We ran r2SCAN with HSE06 band edges on Nb at the Be position (Nb<sub>Be</sub>) in α-BeO (remark: an unsure finite-size correction; such peaks were too low in GaN) and found that its PL band maximum ħω_max for radiative capture of a CBM electron in charge state +2 is 4.53 eV.
We ran r2SCAN+rVV10 with HSE06 band edges on Si at the Mg position (Si<sub>Mg</sub>) in CdMg<sub>3</sub>Te<sub>4</sub> [P-43m] (atomically ordered alloy) (remark: such peaks were too low in GaN) and found that its emission peak energy for radiative hole capture in charge state 0 is 1.20 eV.
When Au at the Ta position (Au<sub>Ta</sub>) in LiNbO3-type TaLiO<sub>3</sub> is calculated with r2SCAN with HSE06 band edges (remark: a charge may not be stable; such peaks were too low in GaN), the emission peak energy for radiative hole capture in charge state -1 is 1.66 eV.
When Ba on Al's site in GaAl7N8 [Cm] (an ordered alloy, on the 2a site with 4 N neighbours at a mean 1.90 Å) is calculated with r2SCAN with HSE06 band edges + a polaron self-interaction correction (remark: such peaks were too low in GaN; this method missed its lab check on levels), the PL band maximum ħω_max for radiative capture of a CBM electron in charge state 0 is 2.62 eV.
When Pb on Ga's site in Ga7AlAs8 [F-43m] (an ordered alloy, on the 4a site with 4 As neighbours at a mean 2.46 Å) is calculated with r2SCAN with HSE06 band edges (remark: such peaks were too low in GaN; this method missed its lab check on levels), the emission peak energy for radiative hole capture in charge state 0 is 1.13 eV.
We ran r2SCAN with HSE06 band edges on a Co interstitial (Co<sub>i</sub>) in ZrSiO<sub>4</sub> [I4<sub>1</sub>/amd] (remark: a lower state may be missing; such peaks were too low in GaN) and found that its PL band maximum ħω_max for radiative capture of a CBM electron in charge state +2 is 2.63 eV.